Q: What does r2SCAN with HSE06 band edges give for interstitial Ru in rhombohedral LaAlO3 in R-3c (remark: a lower state may be missing; a further charge may be stable)?
A: The lowest stable charge state is 0.00 e.